DFT results

Within DD-PBE0 on HSE06 geometries, an Ir atom occupying a Zr lattice site in monoclinic zirconia (charge +3, spin 2, about C1 symmetry, nucleus: Ir with 6 O at 1.86 to 2.00 Å, part of the defect and with the most spin) is found to have a net spin on the atom (in its Voronoi cell) of 1.597 electrons.
the bimolecular surface reaction of Al(CH₃)₃Cl and NiCl adsorbates to Al(CH₃)₂Cl and Ni(CH₃)Cl adsorbates on the (111) face of nickel was studied in harmonic transition-state theory on rev-vdW-DF2 (remark: this method missed its lab check on barriers; a bond is so stretched that an adsorbate may be little more than its pieces; the path may rise further; the path may not begin at the reactant's pose; only an estimate, as no saddle converged), where its log10 of the forward rate constant in s⁻¹ (200 °C, per site at unit coverages) equals 11.3, its log10 of the forward rate constant in s⁻¹ (300 °C, per site at unit coverages) equals 11.5 and its log10 of the forward rate constant in s⁻¹ (400 °C, per site at unit coverages) equals 11.6.
Within HSE06 hybrid DFT, a W atom occupying a Ga lattice site in gallium nitride (charge +2, spin 1/2, about Cs symmetry) is found to have a net spin on all the Ga atoms of 0.10 electrons, a net spin on all the N atoms of 0.20 electrons and a net spin on all the W atoms of 0.70 electrons.
Within r2SCAN+rVV10, the ligand transfer F* + SiCl4 → Cl* + SiFCl3, which hands Cl to a top Hf atom (originally bonded to 6 F; already with 2 Cl in place of as many F) on HfF₄ (100) (1.52 nm² cell) (remark: not checked against measurements) is found to have an adsorption energy before reaction (negative if bound) of -0.38 eV.